[r²SCAN+rVV10] pristine TiN(100), reaction Ru(chd)(CO)3 → Ru(chd)(CO)2* + CO* (Ru(chd)(CO)3 = tricarbonyl(1,3-cyclohexadiene)ruthenium) at a full inhibitor layer of pyridine (bound by pyridine → C5H4N* + ½ H2; 4.5 per nm²), less one molecule per cell,, 1.78 nm² cell: Bader charge on the reacting Ti atom in the transition state = 1.95 e, Bader charge on the reacting Ru atom in the transition state = 0.78 e, Bader charge on the reacting C atom in the transition state = 1.10 e